DFT results

crystal, symmetry, system, functional, computed smallest direct gap [eV]
Li₂NbO₆Ta, "R3̄, #148", biaxially strained by +3% in the (0001) plane, HSE06@PBE, 4.650